r2SCAN gives CdHgSr (P-6m2) an interband ε2 (3 eV) of 4.3 and an interband ε2 (5 eV) of 3.7.